Computed values

Compound & Space group & Method & Result & measured \\
\hline
HoNi2Si2 & I4/mmm & r²SCAN & density 7.70 g/cc; energy relative to the most stable decomposition products -57 meV per atom; DOS(E_F) 0.60 per eV per atom & - \\
tetragonal Eu2Pd4As3 & No. 119 & r²SCAN & density 8.70 g/cc; energy relative to the most stable decomposition products 0 meV per atom; cohesive energy (E_coh) 4.20 eV atom⁻¹; DOS(E_F) 0.66 per eV per atom & - \\
hexagonal ordered K0.5Li0.5O & No. 194 & r²SCAN & density 2.54 g/cc; energy relative to the most stable decomposition products 86 meV per atom; cohesive energy (E_coh) 3.34 eV atom⁻¹ & - \\
tetragonal Cs2MgBr4 & No. 139 & r²SCAN+rVV10 & density 4.03 g/cc; energy relative to the most stable decomposition products 14 meV per atom; cohesive energy (E_coh) 3.27 eV atom⁻¹ & - \\
tetragonal Cs2PbI2Cl2 & No. 139 & r²SCAN+rVV10 & density 4.41 g/cc; energy relative to the most stable decomposition products -7 meV per atom; cohesive energy (E_coh) 3.14 eV atom⁻¹ & - \\
TiTcP & P-62m & PBE & density 7.02 g/cc; energy relative to the most stable decomposition products -186 meV per atom; cohesive energy (E_coh) 6.23 eV atom⁻¹; DOS(E_F) 0.66 per eV per atom & - \\
orthorhombic W2Os2Ir & No. 63 & r²SCAN & density 21.15 g/cc; energy relative to the most stable decomposition products 89 meV per atom; cohesive energy (E_coh) 7.95 eV atom⁻¹; DOS(E_F) 0.70 per eV per atom & - \\
orthorhombic LiNb2Se4 & No. 58 & r²SCAN & density 5.84 g/cc; cohesive energy (E_coh) 4.67 eV atom⁻¹; DOS(E_F) 0.46 per eV per atom & - \\
tetragonal Cs2Li3InS4 & No. 93 & r²SCAN & density 3.50 g/cc; energy relative to the most stable decomposition products -38 meV per atom; cohesive energy (E_coh) 3.44 eV atom⁻¹ & - \\
2H-TaTe2 & - & r²SCAN+rVV10 & density 8.74 g/cc; DOS(E_F) 0.429 per eV per atom & TaTe2 (phase not stated): density = 9.4 g/cm³ (monoclinic) \\
orthorhombic Th2N2SeBr & No. 64 & r²SCAN & density 8.58 g/cc; energy relative to the most stable decomposition products 44 meV per atom; cohesive energy (E_coh) 6.25 eV atom⁻¹ & - \\
monoclinic Na4CO4 & No. 15 & r²SCAN & density 2.75 g/cc; energy relative to the most stable decomposition products 88 meV per atom; cohesive energy (E_coh) 4.20 eV atom⁻¹ & - \\
triclinic CuPt6S14 & No. 2 & r²SCAN & density 6.68 g/cc; energy relative to the most stable decomposition products 62 meV per atom; cohesive energy (E_coh) 4.13 eV atom⁻¹ & - \\
KRh2P2 & I4/mmm & r²SCAN+rVV10 & density 5.21 g/cc; energy relative to the most stable decomposition products -100 meV per atom; cohesive energy (E_coh) 4.76 eV atom⁻¹; DOS(E_F) 0.26 per eV per atom & - \\
BaCuSi & P213 & r²SCAN & density 5.25 g/cc; energy relative to the most stable decomposition products 23 meV per atom; cohesive energy (E_coh) 3.88 eV atom⁻¹; DOS(E_F) 0.45 per eV per atom & - \\
GdSI & Pmmn & r²SCAN+rVV10 & density 5.02 g/cc; energy relative to the most stable decomposition products 14 meV per atom; cohesive energy (E_coh) 4.97 eV atom⁻¹ & GdSI (hexagonal, P-6): density = 4.98 g/cm³ (X-ray density) \\